DFT results

LDA predicts that MgTiCl6 in P-3 (remark: doubtful: it includes the strain energy of another functional's geometry) has a ΔE relative to the R-3 configuration of -6.428 meV/atom.
HSE06 predicts that CdIn2SiO6 in R3 (R3 ordering, 38% unlike pairs) has a ΔE relative to the R-3 configuration of 13.39 meV/atom.
SCAN+rVV10 gives InTlF6 in P-3 (remark: doubtful: it includes the strain energy of another functional's geometry) a ΔE relative to the R-3 configuration of -2.262 meV/atom.
MACE-MPA-0 (machine-learned potential) gives CdHfO3 in R3 (R3 ordering, 88% unlike pairs) a ΔE relative to the R-3 configuration of 27.00 meV/atom.